{"compound": "Cd3Pb4S5Te2", "space_group": "P1", "system": "neutral lead vacancy defect (VPb) (site 2 of 4), 28-atom cell, chemical potentials of the pure elements", "method": "LDA", "remark": "doubtful: it includes the strain energy of another functional's geometry", "formation energy E_f [eV]": 1.85}
{"compound": "Cu2ZnI4 (copper zinc iodide)", "space_group": "I-42m", "system": "neutral iodine vacancy defect (VI), 35-atom cell, chemical potentials of the pure elements", "method": "PBEsol", "formation energy E_f [eV]": 3.26}
{"compound": "Ba2PtNi", "space_group": "R3m", "system": "neutral H interstitial, 28-atom cell, from the pure elements", "method": "r2SCAN", "formation energy E_f [eV]": -0.54}
{"compound": "Y2Pt3AgGe4 (yttrium platinum silver germanide)", "space_group": "P-4m2", "system": "neutral antisite platinum on the yttrium sublattice (PtY), 30-atom cell, chemical potentials of the pure elements", "method": "PBEsol", "formation energy E_f [eV]": 3.98}
{"compound": "ZnIn2SnO6 (zinc indium tin oxide)", "space_group": "R3", "system": "neutral tin self-interstitial (Sn(i)), 40-atom cell, chemical potentials of the pure elements", "method": "PET-OMat-S (machine-learned potential)", "formation energy E_f [eV]": 5.22}
{"compound": "intermetallic Y3NiCu2Al3", "space_group": "P31m", "system": "neutral antisite copper on the yttrium sublattice (CuY), 27-atom cell, chemical potentials of the pure elements", "method": "r2SCAN", "formation energy E_f [eV]": 2.42}
{"compound": "Ag4Ba2SbAs3", "space_group": "P-4m2", "system": "neutral barium vacancy defect (VBa), 30-atom cell, chemical potentials of the pure elements", "method": "r2SCAN+D3(BJ)-ATM", "remark": "doubtful: it includes the strain energy of another functional's geometry", "formation energy E_f [eV]": 4.70}
{"compound": "InAl4P4Sb", "space_group": "R3m", "system": "neutral P vacancy (site 4 of 4), 40-atom cell, from the pure elements", "method": "SevenNet-l3i5 (machine-learned potential)", "formation energy E_f [eV]": 3.10}
{"compound": "orthorhombic NiTiSi", "space_group": "Pnma", "system": "neutral antisite nickel on the silicon sublattice (NiSi), 24-atom cell, chemical potentials of the pure elements", "method": "MACE-MPA-0 (machine-learned potential)", "formation energy E_f [eV]": 2.04}
{"compound": "CsHF", "space_group": "C2/m", "system": "neutral fluorine vacancy defect (VF), 24-atom cell, chemical potentials of the pure elements", "method": "PBEsol", "formation energy E_f [eV]": 5.84}
{"compound": "Ga4Al4P7As", "space_group": "P1", "system": "neutral H interstitial, 32-atom cell, from the pure elements", "method": "N12", "remark": "doubtful: it includes the strain energy of another functional's geometry", "formation energy E_f [eV]": 1.84}
{"compound": "CdHgZn6Se8 (cadmium mercury zinc selenide)", "space_group": "P-42m", "system": "neutral selenium vacancy defect (VSe) (next to 1 Cd and 3 Zn), 32-atom cell, chemical potentials of the pure elements", "method": "PET-OMAD-S (machine-learned potential)", "formation energy E_f [eV]": 2.87}